Simulation summary

Compound	Space group	Case	Method	Remark	Result
ordered In0.5Ga0.5Sb	Pmc2_1, #26	Sn-on-In substitution (Sn_{In}), 1 out of 8	HSE06 hybrid DFT	doubtful: it includes the strain energy of another functional's geometry	substitutional energy 1.20 eV
Hg4Au3AgSe2S2	P1, #1	-	r2SCANh	-	calculated electronic band gap 1.06 eV
Mg2Pd4Sn3	C2/m	(110) surface, 7.8 Å film	r2SCAN meta-GGA	-	calculated electronic band gap 0.00 eV
AlCuAu2Te4	I-42m, #121	Sn-on-Cu substitution (Sn_{Cu}), 1 out of 4	r2SCAN meta-GGA	-	average DOS within approximately ±0.4 eV of the Fermi level 0.451 states/eV per atom
Bi2RbCsS4	C2, #5	Ge-on-Bi substitution (Ge_{Bi}) (site 2 of 2), x_Ge = 12.5%	r2SCAN meta-GGA	-	⟨d⟩ from the doped site to its 4 NNs 2.236 Å; ΔV/V (per-atom volumes) -2.192 %
ZnPd2Y3	P-3m1, #164	-	r2SCAN meta-GGA	-	cell parameter a 4.975 Å; unit cell dimension c 12.21 Å; crystallographic density Dx 6.915 g cm⁻³; avg. NN distance rNN 3.015 Å; shortest interatomic distance 2.989 Å
Al3Ni2Rh	P4/mmm, #123	-	optB88-vdW	-	average DOS within approximately ±0.4 eV of the Fermi level 0.409 states/eV per atom
Sn3SiAs4S4	P1, #1	-	r2SCAN+D3(BJ)	doubtful: the cell and its end members may not have kept one structure	E_mix (ref. SiAsS and SnAsS, both P-1) 7.842 meV per atom
beta-bismuth ferrite(100) surface	Pnma, #62	thickness t = 8.3 Å	DFT (PBEsol)	not the ground state; doubtful: the result may have an error that comes from the set-up or the analysis	maximum local spin moment 2.823 Bohr magnetons
B2 FeCo	Pm-3m, #221	W-on-Co substitution (W_{Co}), 1 out of 16	DFT (PBEsol)	-	cell parameter a 2.812 Å; ⟨d⟩ from the doped site to its 8 NNs 2.478 Å; ΔV/V (per-atom volumes) 1.160 %
Cs2KInBr4	I4/mmm	-	PET-OMAD-S (machine-learned potential)	doubtful: the cell and its end members may not have kept one structure	E_mix (ref. K3InBr4 and Cs3InBr4, both I4/mmm) 23.21 meV per atom
Al2Ga2P3Sb	Pm, #6	Te-on-Sb substitution (Te_{Sb}), 1 out of 4	r2SCAN meta-GGA	-	substitutional energy 0.53 eV
SnNiTiS3	P2_1/m, #11	freestanding sheet, layer number N = 1	rVV10	-	formation energy from the elements -0.76 eV atom⁻¹
CuScBaSe3	Cmcm, #63	Cl-on-Se substitution (Cl_{Se}) (4-fold site), 1 out of 18	DFT (PBEsol)	-	substitutional energy 0.19 eV
Ge2Sb4STe7	Pm	-	PET-OMat-S (machine-learned potential)	doubtful: it includes the strain energy of another functional's geometry	formation energy from the elements -0.10 eV atom⁻¹
HfSn2S6	P-31m	sheet, 2 layers	r2SCAN+D3(BJ)	-	electron affinity (EA) 5.80 eV
tin(II) oxalate	C2/c, #15	B-on-C substitution (B_{C}), 1 out of 12	r2SCAN+rVV10	-	cell parameter a 10.18 Å; lattice constant b 5.426 Å; unit cell dimension c 8.014 Å; ⟨d⟩ from the doped site to its 2 NNs 1.337 Å; ΔV/V (per-atom volumes) -1.528 %
TiPo	P63/mmc	(10-10) surface, 6.4 Å film	r2SCAN meta-GGA	-	work function 3.91 eV
CrHf2N3(001) surface	Immm, #71	thickness t = 13.8 Å	DFT (PBEsol)	-	average DOS within approximately ±0.2 eV of the Fermi level 0.329 states/eV per atom; near-EF spin polarization 1.70 %; maximum local spin moment 2.320 Bohr magnetons
Ga7N2P2As3	P1, #1	S-on-N substitution (S_{N}) (site 2 of 2), 1 out of 4	r2SCAN meta-GGA	-	cell parameter a 3.848 Å; lattice constant b 6.519 Å; unit cell dimension c 11.20 Å; ⟨d⟩ from the doped site to its 4 NNs 2.455 Å; ΔV/V (per-atom volumes) 4.736 %
AlNb2Zr	P4/mmm, #123	neutral missing Zr atom (v_{Zr}), 32-atom cell, chemical potentials of the pure elements	HSE06 hybrid DFT	doubtful: it includes the strain energy of another functional's geometry	energy of formation 3.28 eV
Mo3Ta(110) surface	Fm-3m, #225	thickness t = 11.2 Å	r2SCAN meta-GGA	-	surface energy 3.05 J/m²
LaCu2GaGe	P4/nmm	-	DFT (PBEsol)	-	average DOS within approximately ±0.4 eV of the Fermi level 0.433 states/eV per atom
Pb2SnSi3C4Ge2	P1, #1	-	MS2	-	calculated electronic band gap 0.00 eV
MoBa3O6	C2/m, #12	-	r2SCAN+D3(BJ)	-	calculated direct band gap 2.772 eV
Au2Sr3	R-3, #148	In-on-Au substitution (In_{Au}), 1 out of 12	optB88-vdW	-	average DOS within approximately ±0.4 eV of the Fermi level 0.725 states/eV per atom
ordered Sr0.75Ca0.25Al2	P3m1, #156	Sn-on-Al substitution (Sn_{Al}) (site 1 of 4), 1 out of 24	r2SCAN meta-GGA	-	average DOS within approximately ±0.4 eV of the Fermi level 0.457 states/eV per atom
IrK2Cl2Br4	C2/m, #12	-	SevenNet-0 (machine-learned potential)	without LO-TO splitting	highest-frequency Γ mode without LO–TO splitting 296 cm^-1
L12 Ni3Ge(311) surface	-	thickness t = 4.3 Å	r2SCAN meta-GGA	-	work function 4.77 eV
Ti3Zn2Ga	Cmmm	(100) surface, 7.9 Å film	r2SCAN meta-GGA	-	avg. NN distance rNN 2.711 Å; film thickness measured between the outermost atomic centers 5.936 Å; shortest interatomic distance 2.681 Å
alpha′-gallium(III) sulfide	Cc, #9	I-on-S substitution (I_{S}) (site 2 of 3), 1 out of 18	TM	doubtful: it includes the strain energy of another functional's geometry	substitutional energy 1.80 eV
TlSe-type InGaSe2	I4/mcm	Hg substituting for Ga, 1 in 8	DFT (PBEsol)	-	substitutional energy 1.39 eV